Pd5Ag2Se (palladium silver selenide) (space group I4mm), in the Pd5Ag2Te lattice by r2SCAN meta-GGA => density of states within about 0.2 eV of the Fermi level 0.468 states/eV per atom, shear modulus (Hill average) 21.00 GPa, Young's modulus (Hill average) 59.18 GPa, elastic constant C11 114.7 GPa, elastic constant C12 106.0 GPa, elastic constant C13 95.20 GPa
B5PAs3Sb (space group R3m), +0.5% biaxial strain parallel to (0001) by GFN1-xTB (tight binding) => hole mass (harmonic mean over directions) 0.198 m_e
Hf2TaPtS8 (space group P3m1) by rVV10 => bulk modulus 44 GPa
KLaZrSnO6 (space group I-4), +2% biaxial strain parallel to (110) by r2SCAN meta-GGA => strain normal to the (110) plane -1.335 %
BaMn2In2 intermetallic (space group I4/mmm) by PBEsol+SOC => calculated band gap 0.00 eV
SrMg2PbGe (strontium magnesium lead germanide) (space group I4mm) by vdW-DF2 (remark: doubtful: it includes the strain energy of another functional's geometry) => formation energy -0.35 eV/atom
Hf2CoAl4 intermetallic (space group Cm) by PET-OMat-S (machine-learned potential) => bulk modulus 103 GPa
WTa3Se8 (tungsten tantalum selenide) (space group P-6m2) by DFT-LDA => density of states within about 0.4 eV of the Fermi level 0.527 states/eV per atom
Hg3ZnTe4 (space group Pmm2) by HSEsol => calculated band gap 0.26 eV
Pb3Sn2SSe4 (space group R3m), -4.5% biaxial strain in the (0001) plane by DFT (PBEsol) => volume 25.9 Å³/atom
ferroelectric orthorhombic ZrO2, shear strain of +1.5% between the [010] and [100] directions by rigid-ion Morse (force field) => energy relative to the unstrained cell 1.342 meV/atom, shear stress 2.512 GPa
Sn4Ge5Si5 (space group R3m), +2% biaxial strain parallel to (0001) by r2SCAN meta-GGA => energy relative to the unstrained cell 8.956 meV/atom, mean in-plane stress, positive in tension 2.865 GPa
La2Bi4O8BrCl (space group I4/mmm) by MACE-MPA-0 (machine-learned potential) => volume 18.8 Å³/atom
MgHg2Zn2S5 (space group C2221) by SOGGA => volume 22.0 Å³/atom
B6P3AsSb2 (space group P3m1) by r2SCAN meta-GGA => shear modulus (Hill average) 125.4 GPa, Young's modulus (Hill average) 287.7 GPa, elastic constant C11 309.3 GPa, elastic constant C12 51.82 GPa, elastic constant C13 38.72 GPa
Pb3MgSe4 (lead magnesium selenide) (space group I4/mmm) by LAK => electron effective mass 0.24 m_e